Simulation summary

[PBEsol] α-cristobalite SiO2(101) with 4.9 single silanols per nm², band of the rock of CH3 bonded to Si (the 3rd highest in wavenumber of 3 such; one mode per cell) at the reacting site before the step O-SiMe3* + Al2Me6 → O-Al2Me5* + SiMe4 (earlier: SiMe3(NMe2) binds at O-H and loses NMe2 as HNMe2), 1.6 nm² cell (remark: such values missed their lab check in r2SCAN+rVV10): wave number (harmonic) = 641 cm-1